First-principles data

At the r2SCAN + transition-state theory level, a-InGaZnO₄:H_i (averaged over samples) (remark: a learned potential made the glass; the activation energy is too high, to judge by measurements) shows an activation energy Ea for diffusion of the defect with charge +1 between 100 and 400 °C of 1.23 eV.